oxygen-vacancy–hydrogen complex near the interface of an amorphous HfO2 film on amorphous Al2O3 (5.5 angstroms inside the HfO2 (amorphous) from interface 1) was studied in HISS (remark: one site in one model; includes a wider rearrangement of the stack; not checked against measurements), where its detachment energy of hydrogen as a free atom, with the charge state staying at +1 equals 3.73 eV and its Eb(H) at EF = EC of a-HfO2 (vs. free H atom, Eb > 0 means bound) equals 2.20 eV.
N on O's site with added H near the interface of amorphous Al2O3 on amorphous InGa3Zn2O8 (2.5 Å into the amorphous InGa3Zn2O8 from interface 1) was studied in HSE06 (remark: one site in one model; includes a wider rearrangement of the stack; not checked against measurements), where its detachment energy of hydrogen as a free atom, with the charge state staying at 0 equals 4.63 eV and its Eb(H) at EF = EC of a-InGa3Zn2O8 (vs. free H atom, Eb > 0 means bound) equals 3.42 eV.
near-interface Ge_Ga plus H in an a-HfO2/a-InGaZnO4 stack (2.9 angstroms inside the InGaZnO4 (amorphous) from interface 1) was studied in HISS (remark: one site in one model; includes a wider rearrangement of the stack; not checked against measurements), where its detachment energy of hydrogen as a free atom, with the charge state staying at +1 equals 2.04 eV and its Eb(H) at EF = EC of a-InGaZnO4 (vs. free H atom, Eb > 0 means bound) equals 2.56 eV.
H-decorated Ti_Si near the (001) Si–Si4O5N2 interface (3.1 Å from interface 1 on the Si side) was studied in HISS (remark: one site in one model; not checked against measurements), where its detachment energy of hydrogen as a free atom, with the charge state staying at 0 equals 2.38 eV, its detachment energy of hydrogen as a free atom, with the charge state staying at -1 equals 1.93 eV, its energy required to remove H as a free atom with EF at the top of the Si valence band equals 2.38 eV, its energy gained on binding a free hydrogen atom when the Fermi level lies at silicon mid-gap equals 2.38 eV and its binding energy referenced to a single H atom in vacuum (n-type limit with EF at the Si CBM, positive for exothermic binding) equals 1.93 eV.
Within HISS, Ge on Ga's site with added H near the interface of Al2O3 on GaN(0001) (distance from interface 1 3.5 Å, within GaN, (0001) Ga-face in contact with Al2O3) (remark: one site in one model; the passivant doesn't stay bonded at the defect; its depth differs with its charge; not checked against measurements) is found to have an energy released on binding a free H atom when EF lies at the top of the GaN valence band of 4.51 eV and an E_bind(H) (isolated-atom reference, exothermic positive, EF at midgap of GaN) of 2.48 eV.
a Si dangling bond (backed by three N) after H addition, near the interface of Si3N4 on the polar faces of GaN (N-face (000-1) GaN/a-Si3N4 interface 2, 5.1 Å into the Si3N4) was studied in HISS (remark: one site in one model; a lower structure may be missing; a form with H as a separate proton is probably lower; not checked against measurements), where its detachment energy of hydrogen as a free atom, with the charge state staying at 0 equals 4.10 eV and its energy released on binding a free H atom when EF lies at the top of the GaN valence band equals 2.17 eV.
the H-decorated V_O near the interface between SiO2 and the polar GaN surfaces (N-face (000-1) GaN/a-SiO2 interface 2, 1.4 Å into the SiO2) was studied in HSE06 (remark: one site in one model; not checked against measurements), where its detachment energy of hydrogen as a free atom, with the charge state staying at 0 equals 0.81 eV.
Within r2SCAN, a V_O–H complex near the m-HfO2(001)/a-SiO2 interface (interface 2, 0.8 Å deep in the monoclinic HfO2) (remark: one site in one model; includes a wider rearrangement of the stack; not checked against measurements) is found to have a detachment energy of hydrogen as a free atom, with the charge state staying at -1 of 3.47 eV and a binding energy (positive if bound) relative to a free H atom (Fermi level at the CBM of monoclinic HfO2) of 3.47 eV.
an O vacancy with added H near the interface of amorphous SiO2 on amorphous InGaZnO4 (6.4 Å into the amorphous InGaZnO4 from interface 1) was studied in HISS (remark: one site in one model; the defect moves or rebonds away from this site; a lower structure may be missing; the passivant doesn't stay bonded at the defect; includes a wider rearrangement of the stack; an unsure charge correction; its depth differs with its charge; not checked against measurements), where its dissociation energy for release of a free H atom, EF = E_VBM of a-InGaZnO4 equals 5.83 eV, its binding energy of H relative to a free H atom (positive if bound), Fermi level at midgap of amorphous InGaZnO4 equals 4.05 eV and its Eb(H) at EF = EC of a-InGaZnO4 (vs. free H atom, Eb > 0 means bound) equals 2.27 eV.
Within r2SCAN, oxygen-vacancy–hydrogen complex near the interface of an amorphous Al2O3 film on amorphous SiO2 (5.2 angstroms inside the Al2O3 (amorphous) from interface 1) (remark: one site in one model; includes a wider rearrangement of the stack; the carrier is trapped on other atoms nearby; its depth differs with its charge; not checked against measurements) is found to have a detachment energy of hydrogen as a free atom, with the charge state staying at +1 of 3.63 eV.
Within HSE06, near-interface Cu_In plus H in an a-HfO2/a-In2O3 stack (3.2 angstroms inside the In2O3 (amorphous) from interface 1) (remark: one site in one model; includes a wider rearrangement of the stack; its depth differs with its charge; not checked against measurements) is found to have a detachment energy of hydrogen as a free atom, with the charge state staying at +3 of 4.92 eV, a detachment energy of hydrogen as a free atom, with the charge state staying at +2 of 4.28 eV, a detachment energy of hydrogen as a free atom, with the charge state staying at +1 of 4.55 eV, a detachment energy of hydrogen as a free atom, with the charge state staying at 0 of 4.83 eV, a binding energy of H relative to a free H atom (positive if bound), Fermi level at midgap of amorphous In2O3 of 4.80 eV and an Eb(H) at EF = EC of a-In2O3 (vs. free H atom, Eb > 0 means bound) of 4.21 eV.
an O dangling bond (backed by one Al) with added H near the interface of amorphous Al2O3 on monolayer WSe2 (1.0 angstroms inside the Al2O3 (amorphous) from interface 2) was studied in HSE06+D3(BJ) (remark: one site in one model; a lower structure may be missing; not checked against measurements), where its detachment energy of hydrogen as a free atom, with the charge state staying at 0 equals 5.29 eV.
Within HSE06, P on Si's site with added H near the interface of nitrided SiO2 on the polar faces of 4H-SiC (3.3 Å into the 4H-SiC from interface 1, the Si face, (0001), of 4H-SiC against nitrided SiO2) (remark: one site in one model; the passivant doesn't stay bonded at the defect; its depth differs with its charge; not checked against measurements) is found to have a binding energy relative to an isolated H atom (positive if bound) with the Fermi level at the 4H-SiC valence band maximum of 1.52 eV.
a Si dangling bond (backed by two Si and one O) with added H near the interface of SiO2 on Si(001) under 1.5% biaxial tension (0.8 Å into the Si from interface 2) was studied in HISS (remark: one site in one model; a lower structure may be missing; the same calculation in HSE06 missed its lab check), where its detachment energy of hydrogen as a free atom, with the charge state staying at 0 equals 3.43 eV, its energy required to remove H as a free atom with EF at the top of the Si valence band equals 2.86 eV, its energy gained on binding a free hydrogen atom when the Fermi level lies at silicon mid-gap equals 3.43 eV and its binding energy referenced to a single H atom in vacuum (n-type limit with EF at the Si CBM, positive for exothermic binding) equals 3.43 eV.
Within HSE06, an O vacancy with added H near the interface of Al2O3 on As-terminated In0.5Ga0.5As(001) (5.2 Å into the amorphous Al2O3 from interface 1, the upper As-terminated (001) face of In0.5Ga0.5As against Al2O3) (remark: one site in one model; a lower structure may be missing; not checked against measurements) is found to have an energy released on binding a free H atom when EF lies at the top of the In0.5Ga0.5As valence band of 2.45 eV, an E_bind(H) (isolated-atom reference, exothermic positive, EF at midgap of In0.5Ga0.5As) of 2.71 eV and an energy released on binding a free H atom with the Fermi level at the bottom of the In0.5Ga0.5As conduction band of 2.97 eV.
Within HSE06, an As dangling bond (backed by three Ga) with added H near the interface of HfO2 on GaAs(110) (1.1 Å into the GaAs from interface 2, the lower (110) face of GaAs against HfO2) (remark: one site in one model; a lower structure may be missing; not checked against measurements) is found to have a detachment energy of hydrogen as a free atom, with the charge state staying at 0 of 3.00 eV, an energy released on binding a free H atom when EF lies at the top of the GaAs valence band of 3.00 eV, an E_bind(H) (isolated-atom reference, exothermic positive, EF at midgap of GaAs) of 2.50 eV and an energy released on binding a free H atom with the Fermi level at the bottom of the GaAs conduction band of 1.87 eV.